First-principles data

Task: estimate the ωB97X-D3(BJ) result for gaseous MoO2(NH2)(iPr-amd)⁻ (doublet, anion of: amido(N,N'-diisopropylacetamidinato)dioxomolybdenum).
Answer: Hirshfeld charge on the Mo atom 0.74 e, Hirshfeld charge on each O atom -0.49 e, Hirshfeld charge on the amido ligand -0.28 e, Hirshfeld charge on the N,N'-diisopropylacetamidinato ligand -0.48 e, Hirshfeld spin population on the Mo atom 0.78 and Hirshfeld spin population on each O atom 0.05